substitutional N on the O site near the interface of Al$_2$O$_3$ on GaN(0001), a-Al$_2$O$_3$ on Ga-face GaN(0001), interface 1, 1.1 Å into the a-Al$_2$O$_3$, 2 Al + 1 Ga neighbours | hybrid DFT (HSE06) (remark: one site in one model; a metastable level; includes a wider rearrangement of the stack; its depth differs with its charge; this method missed its lab check; includes rebonding) | vertical level above valence band of GaN (charge +2 to +1) 2.36 eV | relaxation energy after the vertical transition (charge +2 to +1) 1.41 eV | mass-weighted displacement ΔQ between the charge states (+2/+1) 3.4 amu^½ Å
a Ga vacancy near the interface of HfO2 on GaN(0001), 1.6 Å into the GaN from interface 2, the N face, (000-1), of GaN against HfO2, at a site bonded to 4 N | hybrid DFT (HSE06) (remark: one site in one model; includes a wider rearrangement of the stack; not converged with the cell's size; this method missed its lab check; includes rebonding) | vertical level above valence band of GaN (charge +2 to +1) 2.52 eV | relaxation energy after the vertical transition (charge +2 to +1) 1.09 eV | vertical level above valence band of GaN (charge +1 to +2) 0.42 eV | relaxation energy after the vertical transition (charge +1 to +2) 1.01 eV | mass-weighted displacement ΔQ between the charge states (+2/+1) 5.0 amu^½ Å